We ran r2SCAN on NbPt2Zn in P4/mmm and found that its nearest-neighbour Pt–Zn distance is 2.68 Å and its nearest-neighbour Nb–Pt distance is 2.82 Å.

We ran r2SCAN+U on Li2CaPuF8 (lithium calcium plutonium fluoride) in No. 82 and found that its nearest-neighbour Li–F distance is 1.90 Å, its nearest-neighbour Pu–F distance is 2.25 Å and its nearest-neighbour Ca–F distance is 2.33 Å.

We ran r2SCAN on Ti5BBi3 in No. 193 and found that its nearest-neighbour Ti–B distance is 2.28 Å, its NN Ti–Ti separation is 2.76 Å and its nearest-neighbour Ti–Bi distance is 2.84 Å.

We ran r2SCAN on intermetallic MnPt2Cu3 in No. 70 and found that its NN Cu–Cu separation is 2.55 Å, its nearest-neighbour Pt–Cu distance is 2.62 Å and its nearest-neighbour Mn–Pt distance is 2.63 Å.

When Zr4FeRu3 in P4/mmm is calculated with r2SCAN, the nearest-neighbour Zr–Fe distance is 2.78 Å and the nearest-neighbour Zr–Ru distance is 2.81 Å.

We ran r2SCAN on Ni3Pt4Sb (nickel platinum antimonide) in No. 139 and found that its nearest-neighbour Ni–Pt distance is 2.60 Å and its nearest-neighbour Pt–Sb distance is 2.77 Å.

When MnTi3S6 (manganese titanium sulfide) in No. 163 is calculated with r2SCAN, the nearest-neighbour Ti–S distance is 2.43 Å and the nearest-neighbour Mn–S distance is 2.51 Å.

We ran r2SCAN+rVV10 on Rb3ScPu2S6 (rubidium scandium plutonium sulfide) in No. 12 and found that its nearest-neighbour Sc–S distance is 2.65 Å, its nearest-neighbour Pu–S distance is 2.80 Å and its nearest-neighbour Rb–S distance is 3.27 Å.

We ran r2SCAN on intermetallic Ba6Ir2Au in No. 162 and found that its nearest-neighbour Ba–Ir distance is 3.05 Å and its nearest-neighbour Ba–Au distance is 3.41 Å.

We ran r2SCAN on intermetallic Ti4WAu3 in No. 123 and found that its nearest-neighbour Ti–W distance is 2.69 Å and its nearest-neighbour Ti–Au distance is 2.80 Å.

We ran r2SCAN on ZrVCo in Imma and found that its NN V–V separation is 2.45 Å, its nearest-neighbour V–Co distance is 2.51 Å and its nearest-neighbour Zr–Co distance is 2.91 Å.

When intermetallic La8Co2In in No. 12 is calculated with r2SCAN, the nearest-neighbour La–Co distance is 2.42 Å and the nearest-neighbour La–In distance is 3.45 Å.

We ran r2SCAN on Na4CdPt3O8 (sodium cadmium platinum oxide) in No. 12 and found that its nearest-neighbour Pt–O distance is 2.03 Å, its nearest-neighbour Na–O distance is 2.20 Å and its nearest-neighbour Cd–O distance is 2.23 Å.

We ran r2SCAN+rVV10 on Np2OF8 in Immm and found that its nearest-neighbour Np–F distance is 1.98 Å and its nearest-neighbour Np–O distance is 2.03 Å.

When intermetallic SrMgIn6 in No. 123 is calculated with r2SCAN, the NN In–In separation is 2.85 Å, the nearest-neighbour Mg–In distance is 3.03 Å and the nearest-neighbour Sr–In distance is 3.58 Å.

When LiSrMnBr6 (lithium strontium manganese bromide) in No. 149 is calculated with r2SCAN+U+rVV10, the nearest-neighbour Mn–Br distance is 2.59 Å, the nearest-neighbour Li–Br distance is 2.66 Å and the nearest-neighbour Sr–Br distance is 3.04 Å.